HSE06-D3(BJ)//r2SCAN+rVV10 gives the reaction Si-H* + aniline → Si-NHPh* + H2 on (110)-oriented silicon terminated with one hydrogen per topmost surface atom (in-plane cell area 1.25 nm²) (remark: r2SCAN+rVV10 missed its lab check on barriers) an activation barrier (from the adsorbed state) of 2.26 eV and a transition-state energy (relative to the separated reactants) of 1.68 eV. r2SCAN+rVV10 gives the etch step (*N)3Si(NH2) + HF(g) → (*N)3SiF + NH3(g) (HF replacing NH2) on amorphous Si3N4 with 4.3 NH2 and 4.3 NH per nm² (at the Si that starts bonded to N at 1.73, N at 1.73, N at 1.79 and N at 1.79 Å, whose 1.73 Å bond breaks, 1.16 nm² cell) (remark: this method missed its lab check on barriers; its edge-sharing tetrahedra may be unusually reactive; one patch of a glass that a learned potential made; one site of one small amorphous model; the surface is metastable, as it has a lower form) an activation barrier (from the adsorbed state) of 1.12 eV, a transition-state energy (relative to the separated reactants) of 0.11 eV and a reverse barrier (from the adsorbed products) of 1.69 eV. HSE06-D3(BJ)//r2SCAN+rVV10 gives the reaction BuSH → SBu* + H* (by S-H scission, opening one of the surface's Si-N bonds; BuSH = butanethiol) on a-Si$_2$N$_2$O with NH$_2$, OH and NH surface densities of 1.7, 3.4 and 3.4 nm⁻² (in-plane cell area 1.18 nm²) (remark: r2SCAN+rVV10 missed its lab check on barriers; its edge-sharing tetrahedra may be unusually reactive; one patch of a glass that a learned potential made; the slab has a lower form) an activation barrier (from the adsorbed state) of 1.47 eV and a transition-state energy (relative to the separated reactants) of 0.67 eV. r2SCAN+rVV10 predicts that the reaction O-Mo(NtBu)2(NMe2)* + H → O-Mo(NtBu)2(NMeCH2)* + H2 (hydrogen abstraction by a radical; following O-H* + Mo(NtBu)2(NMe2)2 → O-Mo(NtBu)2(NMe2)* + HNMe2; the grafted Mo is bonded to one O of the surface) on hydroxylated α-cristobalite SiO$_2$(101) with 4.9 single silanols per nm² (in-plane supercell area 1.63 nm²) (remark: not checked against measurements; no saddle was found) has an activation barrier (from the start of the path) of 0.00 eV and an overall barrier (largest rise from any state to a later one, desorption included) of 0.05 eV. r2SCAN+rVV10 gives the etch step (*Si)2(*SiH)GeH + H2O(g) → (*Si)2GeH(OH) + *SiH2 (H2O breaking the Ge-Si dimer bond) on Si0.5Ge0.5(100)-(2×1), with one H on each dimer atom (at a site where one Ge atom starts bonded to H at 1.54, Si at 2.40, Si at 2.41, Si at 2.44 Å, 1.22 nm² cell) (remark: this method missed its lab check on barriers; one random arrangement of the alloy) an activation barrier (from the adsorbed state) of 1.59 eV, a transition-state energy (relative to the separated reactants) of 1.33 eV, a reverse barrier of 1.35 eV and an overall barrier (largest rise from any state to a later one) of 1.59 eV. r2SCAN+rVV10 predicts that the reaction O-H* + Hf(OtBu)4 → O-Hf(OtBu)3* + tBuOH (Hf(OtBu)4 = tetrakis(tert-butoxo)hafnium) at a full inhibitor layer of aniline (bound by aniline + OH* → C6H6N* + H2O; 4.2 per nm²) on OH-terminated amorphous HfO$_2$ (6.7 OH nm⁻²) (in-plane cell area 1.19 nm²) (remark: not checked against measurements; a surface atom is drawn up, over an unknown barrier; an unconfirmed saddle; crowded by its periodic images; one patch of a glass that a learned potential made) has an activation barrier (from the adsorbed state) of 2.42 eV. rev-vdW-DF2//r2SCAN+rVV10 gives the reaction O-H* + SiHCl3 → O-SiHCl2* + HCl (first ligand exchange) on hydroxylated α-Al$_2$O$_3$(0001) surface (15.3 bridging OH nm⁻²) (in-plane supercell area 1.37 nm²) (remark: r2SCAN+rVV10 missed its lab check on barriers) an activation barrier (from the adsorbed state) of 0.52 eV, a transition-state energy (relative to the separated reactants) of 0.12 eV and an overall barrier (largest rise from any state to a later one, desorption included) of 0.63 eV. HSE06-D3(BJ)//r2SCAN+rVV10 predicts that the reaction C5H13O3Si* + H* → C5H14O3Si at a full inhibitor layer of trimethoxy(propyl)silane (bound by Si(nPr)(OMe)3 + H* → SiC5H13O2* + CH4O; 2.0 per nm²) on amorphous TiO2 with 4.1 OH per nm² (1.46 nm² cell) (remark: r2SCAN+rVV10 missed its lab check on layers' densities and losses; one patch of a glass that a learned potential made) has an activation barrier of 0.91 eV, a reaction energy (to the adsorbed products) of 0.87 eV, a reaction energy (to the separated products) of 2.73 eV and a desorption energy of the gaseous product of 1.86 eV.